First-principles data

Ca2BiInS5 (Cmc2_1, orthorhombic), external pressure of 6 GPa
functional: r²SCAN
lattice constant a: 3.873 Å
unit-cell edge length b: 16.73 Å
c lattice constant: 11.94 Å
theoretical density: 4.848 g cm⁻³
nearest-neighbor distance averaged over all atoms: 2.606 Å

ordered Ga0.5Al0.5As0.125P0.125Sb0.75 (Cm, monoclinic)
functional: r²SCAN
lattice constant a: 29.00 Å
unit-cell edge length b: 4.246 Å
c lattice constant: 7.352 Å
theoretical density: 4.639 g cm⁻³
nearest-neighbor distance averaged over all atoms: 2.564 Å
conventional unit cell angle β: 104.7 °